Calculations on chalcopyrite CuInSe2 in I-42d with r²SCAN+rVV10 yield a relative total energy ΔE in the α-NaFeO₂ structure of 139 meV atom⁻¹.

With r²SCAN, we obtain for InAl₃N₄ in Cm, No. 8 a theoretical density of 4.51 g/cm3, an E_compound − E_competing phases of 86 meV atom⁻¹ and a cohesive energy of 5.21 eV per atom.

With r²SCAN, we obtain for LaPt2Si in Cmcm a theoretical density of 11.57 g/cm3, an E_compound − E_competing phases of -30 meV atom⁻¹, a cohesive energy of 6.22 eV per atom and a N(E_F) of 0.57 per eV per atom.

With r²SCAN, we obtain for Mn₅B₆ in Cmmm, No. 65 an incompressibility of 242 GPa.

Calculations on trimanganese tetroxide (Mn₃O₄) in I4₁/amd, No. 141 with DFT (HSE06) yield a HSE06 starting-point band gap for G0W0 of 2.76 eV.

Calculations on Cr5Ga in P-3m1 with r²SCAN yield an incompressibility of 108 GPa.

Calculations on Hf₃NbCo₈ in R3m, No. 160 with r²SCAN yield an average volume per atom of 13.5 Å3/atom.

Calculations on BaLaSn(001) surface in I4/mmm, No. 139 with r²SCAN yield a vacuum work function of 2.00 eV.